First-principles data

ε1-Cu3Ge (Pmmn), wavelength: 633, thickness: 10 by PBE, for the best-conducting or the mean polarisation → E_pl of the lowest plasmon mode (best-conducting or average polarization) 16.31 eV
Ta4WTe2 (I4/mmm) by r2SCAN+rVV10, for the best-conducting or the mean polarisation → E_pl of the lowest plasmon mode (best-conducting or average polarization) 21.18 eV
YAlC (Cmcm) by r2SCAN+rVV10, for the best-conducting or the mean polarisation → E_pl of the lowest plasmon mode (best-conducting or average polarization) 15.64 eV
CaMgPd2 (Fm-3m), wavelength: 633, thickness: 10 by PBEsol, for the best-conducting or the mean polarisation (remark: above a zero of ε1 at 4.12 eV that is too damped to count) → E_pl of the lowest plasmon mode (best-conducting or average polarization) 10.67 eV
Hf2Zr2C3Cl2 (P-3m1) by r2SCAN+rVV10, for the best-conducting or the mean polarisation → E_pl of the lowest plasmon mode (best-conducting or average polarization) 21.10 eV
CaIn (Pm-3m) by r2SCAN, for the best-conducting or the mean polarisation → E_pl of the lowest plasmon mode (best-conducting or average polarization) 10.64 eV
ScCu4Zn (F-43m), wavelength: 633, thickness: 10 by PBE, for the best-conducting or the mean polarisation → E_pl of the lowest plasmon mode (best-conducting or average polarization) 11.90 eV
Y2C2S (C2/m) by r2SCAN+rVV10, for the best-conducting or the mean polarisation → E_pl of the lowest plasmon mode (best-conducting or average polarization) 3.06 eV
LaRu2Si2 (I4/mmm), wavelength: 633, thickness: 10 by r2SCAN, for the best-conducting or the mean polarisation → E_pl of the lowest plasmon mode (best-conducting or average polarization) 16.12 eV
BaCd2Pb2 (I4/mmm), wavelength: 532, thickness: 10 by PBEsol, for the best-conducting or the mean polarisation → E_pl of the lowest plasmon mode (best-conducting or average polarization) 9.15 eV
Zr2Rh (I4/mcm) by r2SCAN+rVV10, for the best-conducting or the mean polarisation → E_pl of the lowest plasmon mode (best-conducting or average polarization) 10.35 eV
half-Heusler MgPtSb (F-43m), wavelength: 633, thickness: 10 by PBEsol, for the best-conducting or the mean polarisation (remark: above a zero of ε1 at 2.00 eV that is too damped to count) → E_pl of the lowest plasmon mode (best-conducting or average polarization) 14.88 eV